Simulation summary

DFT-r2SCAN predicts that Hg7S2Se3Te2 [R3m, no. 160] (remark: without LO-TO splitting) has a highest-frequency Γ mode without LO–TO splitting of 253 cm^-1.